First-principles data

| Compound | Symmetry | Case | Theory | Remark | Formation energy [eV] |
|---|---|---|---|---|---|
| La₂AlSi₂ | P4/mbm | neutral V_{La}, 30-atom cell, from the pure elements | r2SCAN+D3(BJ) | doubtful: it includes the strain energy of another functional's geometry | 3.6 |
| Ag₃As₂O₈ | P1̄ | neutral Liᵢ, 26-atom cell, from the pure elements | DFT-PBEsol | - | -3.6 |
| Ba₂ScPbO₆ | Fm3̄m | neutral V_{Sc}, 40-atom cell, from the pure elements | DFT-r2SCAN | - | 15.0 |
| Ge₄Se₃Te | Pm | neutral Se_{Te}, 32-atom cell, from the pure elements | SCAN | doubtful: it includes the strain energy of another functional's geometry | -0.5 |
| MgPt₄PdSb | P4/mmm | neutral Sb_{Pt}, 28-atom cell, from the pure elements | DFT-HSE06 | doubtful: it includes the strain energy of another functional's geometry | 0.9 |
| Sr2MgZn4Si3 | P-4m2 | neutral Sr vacancy, 30-atom cell, from the pure elements | r2SCAN+SOC | doubtful: it includes the strain energy of another functional's geometry | 3.2 |
| MgCdIn₄O₈ | R3m | neutral V_{O} (next to 3 In and 1 Mg), 28-atom cell, from the pure elements | MACE-MPA-0 (machine-learned potential) | - | 4.6 |
| Au₇Ag₂ | P3̄1m | neutral V_{Au} (next to 2 Ag and 10 Au), 27-atom cell, Au-rich | N12 | doubtful: it includes the strain energy of another functional's geometry | 0.9 |
| NaBa₃Ta₂O₉ | P3̄m1 | neutral V_{Ba} (site 2 of 2), 45-atom cell, from the pure elements | SevenNet-l3i5 (machine-learned potential) | - | 8.4 |
| Pt2AgGa2 | P4/mbm | neutral Pt-on-Ag antisite, 30-atom cell, from the pure elements | DFT-r2SCAN | - | 0.0 |
| Sc₃TiN₄ | Cmmm | neutral Ti_{Sc} (site 1 of 2), 32-atom cell, from the pure elements | DFT-PBEsol | - | 0.6 |
| Ti₃SiO₈ | P2/m | neutral Ti_{Si}, 48-atom cell, from the pure elements | DFT-r2SCAN | - | -1.6 |
| In₄Ga₂As₃Sb₃ | P3m1 | neutral V_{Sb} (site 2 of 3), 36-atom cell, from the pure elements | mBEEF | doubtful: it includes the strain energy of another functional's geometry | 2.0 |
| V5Se2S2 | C2/m | neutral S-on-Se antisite, 27-atom cell, from the pure elements | PET-OMat-S (machine-learned potential) | - | -0.6 |
| Cd₆Zn₂SSe₇ | P3m1 | neutral V_{Cd} (site 4 of 6), 48-atom cell, from the pure elements | DFT-r2SCAN | - | 3.6 |
| Sr₂Rh₄Ga₃Sn | P4̄m2 | neutral Sn_{Rh} (site 1 of 3), 30-atom cell, from the pure elements | PET-OMAD-S (machine-learned potential) | - | 1.3 |
| Zn₈SeTe₇ | Cm | neutral V_{Te} (site 4 of 5), 32-atom cell, from the pure elements | WC | doubtful: it includes the strain energy of another functional's geometry | 3.1 |
| Ba3SrMg8 | P3m1 | neutral Sr-on-Ba antisite (next to 1 Ba, 12 Mg and 3 Sr), 36-atom cell, from the pure elements | DFT-PBEsol | - | 0.0 |
| Cd2Zn4S3Se3 | P3m1 | neutral S vacancy (site 3 of 3), 48-atom cell, from the pure elements | PET-MAD-S 1.6+D3(BJ) (machine-learned potential) | - | 4.1 |
| La5Sn3Cl | P63/mcm | neutral N interstitial, 36-atom cell, from the pure elements | DFT-HSE06 | doubtful: it includes the strain energy of another functional's geometry | -0.9 |
| Ba₂ZrSnO₆ | Fm3̄m | neutral Zr_{Sn}, 40-atom cell, from the pure elements | DFT-r2SCAN | - | -5.4 |
| YAgZrS₄ | Imma | neutral V_{Y}, 28-atom cell, from the pure elements | PET-OMAD-S (machine-learned potential) | - | 9.0 |
| La₄Pt₃Zn | Pmm2 | neutral V_{Pt} (site 1 of 3), 32-atom cell, from the pure elements | r2SCAN+SOC | doubtful: it includes the strain energy of another functional's geometry | 2.3 |
| CuCrO₂ | Cmcm | neutral V_{Cr}, 32-atom cell, from the pure elements | DFT-PBEsol | - | 3.9 |
| Y2HfPt3Si4 | P-4m2 | neutral Hf interstitial, 30-atom cell, from the pure elements | r2SCAN-L | doubtful: it includes the strain energy of another functional's geometry | 3.2 |
| CrAl₇ | Fm3̄m | neutral V_{Cr}, 32-atom cell, Al-rich | rev-vdW-DF2 | doubtful: it includes the strain energy of another functional's geometry | 0.1 |
| Ni₅GeSi | P4/mmm | neutral V_{Ni} (11-fold site), 28-atom cell, from the pure elements | DFT (LDA) | doubtful: it includes the strain energy of another functional's geometry | 1.5 |
| Ca₂RhPt₃ | R3̄m | neutral Cᵢ, 24-atom cell, from the pure elements | rev-vdW-DF2 | doubtful: it includes the strain energy of another functional's geometry | 2.6 |
| SrAg₂GaSn | Imm2 | neutral V_{Sr}, 25-atom cell, from the pure elements | DFT-HSE06 | doubtful: it includes the strain energy of another functional's geometry | 2.9 |
| La₂Ag₄ZnAl₃ | C222 | neutral Laᵢ, 30-atom cell, from the pure elements | DFT-PBEsol | - | 2.5 |
| Ru₈GeSi₇ | P4/mmm | neutral V_{Ru} (next to 8 Si), 32-atom cell, from the pure elements | DFT-r2SCAN | - | 2.6 |
| GaAlBP3 | Cm | neutral Ga vacancy (site 2 of 2), 36-atom cell, from the pure elements | BLYP | doubtful: it includes the strain energy of another functional's geometry | 3.3 |